Computed values

| Compound | Symmetry | Case | Method | Remark | Result |
|---|---|---|---|---|---|
| reaction [CeF5(H2O)2]⁻(aq) ⇌ [CeF5(OH)]²⁻(aq) + H2O + H⁺(aq) | - | - | r²SCAN-D4/SMD//B3LYP-D4 with no outer waters and a literature proton hydration energy | the same calculation in ωB97M-V/SMD missed its lab check; the method's mean absolute error on like measurements is 4.0 log units | −log K$_a$ at 25 °C 9.2 |
| amorphous In-Ga oxide (In:Ga = 1:5) | - | In atom (bonded to 6 O at 2.08 to 2.23 Å), defect-free, quenched sample 4 | r2SCAN | such values missed their lab check, which had only other elements; a learned potential made the glass | ¹¹⁵In NQCC (C_Q) 156 MHz; asymmetry parameter of the nuclear quadrupole interaction 0.76 |
| beta-silicon nitride | - | Ge–C complex ($\mathrm{Ge_{Si}}$–$\mathrm{C_{Si}}$), in its lowest form at each charge | r2SCAN | the supercell may bias an open shell's anisotropy; not checked against measurements | change in formation energy per unit tensile biaxial strain in the (001) plane for charge state -1 with the Fermi level at the valence band maximum 135 meV/%; minimum ∂E$_{form}$/∂ε over orientations, uniaxial tension along [100] with lateral relaxation, charge state -1, Fermi level at E$_v$ 19 meV/%; maximum strain derivative of the defect formation energy over orientations, uniaxial tension along [100], charge state -1, Fermi level at the VBM 75 meV/% |
| MgO | Fm-3m | Ga on Mg's site next to a vacancy of O, charge +1, atom: Mg with 5 O at 2.02 to 2.08 Å, 2.2 Å from the defect | HSE06 ΔSCF on r²SCAN geometries | such values missed their lab check, which had only other elements; the frozen core may make Mg's shifts 10 to 20% too large | ΔBE(Mg 2p) vs. defect-free bulk 0.43 eV |
| clean InP(110) | - | surface In atom (bonded to 3 P, and to I of the adsorbate; 0.2 Å below the adsorbate-free surface's top heavy atom; one of 2 alike) beside reacted SiH2I2 (split into H2ISi (on In and P) and I (on In)), coverage 0.68 per nm² | PBEsol ΔSCF on r²SCAN+rVV10 geometries | its lab check passed, but had no case like this; its calibration, in a metal, may not carry over; other products may be lower | In 3d5/2 core-level binding energy (CLBE, from the surface's pre-adsorption vacuum level, aligned to one measured peak) 449.25 eV |
| the reaction SiH3CH3* → SiH2CH3* + H* on Co/Si-terminated CoSi(100) precovered with 20.5 Co per nm² | - | 1.17 nm² cell | r²SCAN+rVV10//rev-vdW-DF2 | the same calculation in rev-vdW-DF2 missed its lab check on clean surfaces' barriers; the energy of spin polarization is rev-vdW-DF2's; only an estimate, as no saddle converged; the slab's lower magnetic state isn't used | transition-state level on the energy profile, with the gas-phase reactant as zero -2.82 eV |
| reaction Ti(cyclo[CCHCHCHCHCH])(C6H6)* → Ti(C6H6)* + cyclo[CCHCHCHCHCH]* on Si/Ti-terminated C54-TiSi2(131) (axes a < b < c) | - | - | r²SCAN+rVV10//rev-vdW-DF2 | this method puts whole depositions too far uphill | ΔE of reaction with adsorbates at infinite separation -0.36 eV |
| Al(C$_2$H$_5$)(pentane-2,4-dionate) adsorbed on Al-terminated Ni$_2$Al$_3$(10$\bar{1}$1) | - | acac: acetylacetonate | r²SCAN+rVV10//rev-vdW-DF2 | the same calculation in rev-vdW-DF2 missed its lab check | formation energy taking Al(s), CH$_4$(g), H$_2$O(g) and H$_2$(g) as the reference states 3.20 eV |
| polar o-ZrO$_2$ with 6.25% of the cations replaced by Lu and 1.56% of the O sites left vacant as compensation | - | clamped to the polar phase's (001) plane at +2% biaxial strain, in its own lowest orientation, one quasi-random Zr30Lu2O63 cell | r²SCAN+rVV10 | not checked against measurements | energy referenced to the polar Pca21 film -13.9 meV per formula unit |
| InGaZnO$_4$ (IGZO) | No. 10 | N–N complex ($\mathrm{N_{O}}$–$\mathrm{N_{O}}$), Ga and Zn ordered in rows, charge +2, spin 1, on the O site with 2 Ga and 2 Zn at a mean 1.99 Å and the O site with 3 In and 1 Zn at a mean 2.12 Å, about C1 symmetry, nucleus: N with 1 N at 1.29 Å, 1 Ga at 2.00 Å and 2 Zn at 2.08 to 2.19 Å, part of the defect, 1.29 Å from the atom with the most spin | r²SCAN on HSE06 geometries | the ground state is unsure; in a test radical the isotropic part was over 25% off the all-electron value | ¹⁴N isotropic hyperfine coupling constant 22.2 MHz; axial part b of the ¹⁴N hyperfine interaction (A∥ = a$_{iso}$ + 2b) -9.16 MHz |
| CoAl (cobalt aluminide) | No. 221 | (110) surface plane, 16.0 Å slab, relaxed in the 1×1 cell, cut between atomic planes 1.99 Å apart, with Co and Al outermost on both sides | r2SCAN | - | work function Φ 4.94 eV |
| fluorinated monoclinic HfO2(001), with 7.6 bridging F per nm² | - | recoil ejection of HfF2 from the surface, kick along the outward normal to the group HfF2 as a whole with ligands that it shared with its neighbours, which has 4 Hf-O and 2 F-Hf bonds to the surface and whose Hf lies 1.13 Å below the highest atom, 1.06 nm² cell at 0 K | PBEsol on r²SCAN geometries | not checked against measurements | ΔE for removal of neutral HfF$_2$ to infinity (all atoms frozen) 17.31 eV |